DFT results

compound  space group  system  functional  volume [Å³ per atom]
Y-Hf-Ru compound YHfRu2  P4/mmm, No. 123  -1.2% (001) biaxial strain  DFT (PBE)  18.1